tetragonal Hf2MnPb2 [I4/mmm] by r²SCAN → site magnetic moment (max.) 3.31 μ_B, μ_0M 0.22 T, magnitude of the spin polarisation P at the Fermi energy 4 %, E(lowest non-FM order) − E(FM) 5 meV per magnetic atom
GdGaAl22Ge6O48 [P1] by HSE06 → theoretical energy gap 5.49 eV
cubic La8SiTe7 [Fm-3m] by r2SCAN+rVV10 → heat of formation -1.75 eV per atom
rhombohedral silver antimonate [R-3c] by r²SCAN → heat of formation -1.06 eV per atom
tetragonal ordered In0.5Ga0.5S [I4/mcm] by r2SCAN+rVV10 → total magnetic moment per atom 0.00 μB per atom
rhombohedral HfTi2B6 (10-11) surface [R-3m] by r²SCAN → γ_surf 3.69 J m-2
monoclinic Zr2Pt7Au [C2/m] by r²SCAN → density ρ 17.77 g/cm³, energy above the convex hull of competing phases 17 meV/atom, atomisation energy per atom 6.32 eV per atom, density of states at the Fermi level 0.34 per eV per atom
cubic tungsten carbide by r²SCAN → density ρ 15.65 g/cm³, atomisation energy per atom 7.48 eV per atom, density of states at the Fermi level 0.498 per eV per atom; vs experiment: WC (P-6m2): cohesive energy 376 kcal/mol; WC (simple hexagonal, P-6m2): density 15.7 g/cm³
orthorhombic CsLi2Sb [Pmmn] by r2SCAN+rVV10 → shear modulus of elasticity 11 GPa, Young's modulus of elasticity 27 GPa
orthorhombic Ag2MgSn2Cl8 [Pnn2], carriers: holes by HSE06 with spin-orbit coupling where it matters, averaged at 300 K, over all directions → ⟨m_h*⟩ (HSE06) 0.70 m0
SbSe2 [Cmc21] by r2SCAN+rVV10 → bulk modulus K 30 GPa
triclinic AcBi12Sc11O36 [P1] by r²SCAN → heat of formation -2.53 eV per atom
tetragonal Ca4GeTe2 [I-42d] by r2SCAN+rVV10 → shear modulus of elasticity 25 GPa, Young's modulus of elasticity 62 GPa
CdZnTe2 [P-4m2], (001) surface by r²SCAN → γ_surf 0.36 J m-2
monoclinic Zn4Mo4O15(O2) [Cm] by r²SCAN → heat of formation -1.83 eV per atom
chalcopyrite silver aluminum selenide, Be_Al by the study of a defect (r2SCAN, against HSE06's band edges, with one trapped carrier's self-interaction removed) → dopant defect formation energy with E_F at the centre of the gap 0.14 eV
NaGd15Ti15PO48 [P1] by r2SCAN+U → site magnetic moment (max.) 6.85 μ_B, μ_0M 1.11 T, E(lowest non-FM order) − E(FM) -23 meV per magnetic atom
orthorhombic Ti3BN [Pnma], species: O2 by r²SCAN → exothermicity of the O2 uptake reaction 11.05 eV per molecule, first-step gravimetric O2 capacity 2.4 %
orthorhombic Li2Ga2TiGeO8 [P212121] by HSE06 → theoretical E_g^dir 5.04 eV, theoretical band gap including spin-orbit coupling 5.04 eV
Ba3Ge2Si2Te [Cm] by r2SCAN+rVV10 → density ρ 4.67 g/cm³, energy above the convex hull of competing phases 50 meV/atom, atomisation energy per atom 4.26 eV per atom
monoclinic CsSr3Nb8O16 [P21/m] by r²SCAN → total magnetic moment per atom 0.00 μB per atom
orthorhombic Hf2TiN [Immm] by r²SCAN → bulk modulus K 166 GPa
cubic La3AlO [Pm-3m] by r²SCAN → heat of formation -1.46 eV per atom
hexagonal RaGe3 [P63/mmc] by r2SCAN+rVV10 → heat of formation -0.34 eV per atom